Computed values

compound & case & method & remark & result \\
\hline
SO2 adsorbed on amorphous SiO2 with 4.1 OH per nm² & coverage 0.69 per nm², intact & r²SCAN+rVV10 & one small patch, and a learned potential made the glass; the surface is metastable, as it has a lower form; at best metastable, as a reacted form is lower in r2SCAN+rVV10 & smallest H-acceptor separation among surface-donated O-H···O hydrogen bonds 1.99 angstrom; largest S-O bond length change upon adsorption 0.004 angstrom \\
HNEt2 adsorbed on β-Si3N4(0001) with 6.0 NH2 and 6.0 NH per nm² & molecular adsorption, coverage 0.67 nm⁻² & r²SCAN+rVV10 & - & smallest H-acceptor separation among surface-donated N-H···N hydrogen bonds 2.09 angstrom \\
EtOH adsorbed on hydroxylated α-Al2O3(0001), with 15.3 bridging OH per nm² & molecular adsorption, coverage 0.73 nm⁻² & r²SCAN+rVV10 & - & shortest O-H···O hydrogen bond length, from the adsorbate's H to the acceptor 1.65 angstrom; largest O-H bond length change upon adsorption 0.035 angstrom; largest adsorption-induced change in C-C bond length 0.010 angstrom \\
Si(100)-(2×1) with one OH and one H on each dimer (OH all on the same side of the row) and adsorbed HBr & molecular adsorption, coverage 0.85 nm⁻² & r²SCAN+rVV10 & at best metastable, as a reacted form is lower in r2SCAN+rVV10 & minimum H-bond length, adsorbate Br-H···O (H···acceptor distance) 1.45 angstrom; largest Br-H bond length change upon adsorption 0.118 angstrom \\
HF precursor or gas species adsorbed on hydroxylated anatase TiO₂(001), terminal OH site density 4.7/nm² & molecular adsorption, coverage 0.78 nm⁻² & r²SCAN+rVV10 & the real surface's reconstruction is left out; at best metastable, as a reacted form is lower in r2SCAN+rVV10 & minimum H-bond length, adsorbate F-H···O (H···acceptor distance) 1.50 angstrom; largest F-H bond length change upon adsorption 0.058 angstrom \\
Hf(MeCp)2Me(OMe) adsorbed on TiN(111), with a full layer of O in the places of the next N, and H on one O in three & molecular adsorption, coverage 0.62 nm⁻² & r²SCAN+rVV10 & an idealized termination & smallest H-acceptor separation among surface-donated O-H···O hydrogen bonds 1.66 angstrom; largest Hf-O bond length change upon adsorption 0.081 angstrom; largest Hf-C bond length change upon adsorption -0.047 angstrom; largest C-O bond length change upon adsorption 0.036 angstrom \\
SiMe3(NMe2) adsorbed on 4H-SiC(0001), with one OH on each top Si atom & molecular adsorption, coverage 1.02 nm⁻² & r²SCAN+rVV10 & an idealized termination & closest H···N hydrogen-bonding contact, surface O-H as donor 1.98 angstrom; largest Si-N bond length change upon adsorption 0.027 angstrom; largest C-N bond length change upon adsorption 0.013 angstrom; largest Si-C bond length change upon adsorption -0.010 angstrom \\